{"formula": "an O vacancy in amorphous Sn-Zn oxide (Sn:Zn = 1:1)", "case": "23 sampled sites that can trap electrons, Fermi level at the conduction band minimum", "xc": "HSE06 (relaxed in HSE06)", "remark": "a learned potential made the glass; not checked against measurements", "percentage of sites with q = 0 as the lowest-energy charge state [%]": 61, "percentage of sites with q = +2 as the lowest-energy charge state [%]": 39}
{"formula": "O-vacancy defect in an a-In-Ga-O film composition of In:Ga = 3:1 (atomic)", "case": "28 electron-trapping sites sampled, Fermi level at the CBM", "xc": "HSE06", "remark": "a learned potential made the glass; not checked against measurements", "percentage of sites with q = 0 as the lowest-energy charge state [%]": 11}